First-principles data

According to r²SCAN+rVV10, C20H10CoN12 (space group P-1, no. 2) has a formation energy from the elements of 0.19 eV per atom.
According to r²SCAN+U, TlCaPuBr6 (space group P-31c, no. 163) has a formation energy from the elements of -1.88 eV per atom.
According to r2SCAN meta-GGA, Mn5Ge2 (space group Ibam, no. 72) has a formation energy from the elements of -0.17 eV per atom.
At the r2SCAN meta-GGA level, Ti3Mn8In (space group Cm) shows a formation energy from the elements of -0.10 eV per atom.
According to r2SCAN meta-GGA, Fe2ZnGa (space group P4/mmm, no. 123) has a formation energy from the elements of -0.07 eV per atom.
At the r²SCAN+rVV10 level, KTl2OsCl8 (space group P2/m, no. 10) shows a formation energy from the elements of -1.11 eV per atom.
According to r2SCAN meta-GGA, Na2NiPdH6 (space group Fm-3m, no. 225) has a formation energy from the elements of -0.26 eV per atom.
At the r2SCAN meta-GGA level, FrLa(CO3)2 (space group C2/c, no. 15) shows a formation energy from the elements of -2.29 eV per atom.
At the r2SCAN meta-GGA level, Ba2MgGa3Al4 (space group P-4m2, no. 115) shows a formation energy from the elements of -0.36 eV per atom.
According to r²SCAN+U+rVV10, Ni2Ge(BO3)2 (space group R-3) has a formation energy from the elements of -1.74 eV per atom.
According to r²SCAN+rVV10, CsBiBeTe3 (space group P2_1/m, no. 11) has a formation energy from the elements of -0.61 eV per atom.
At the r²SCAN+rVV10 level, Rb3Al2P3 (space group P2_1/m, no. 11) shows a formation energy from the elements of -0.73 eV per atom.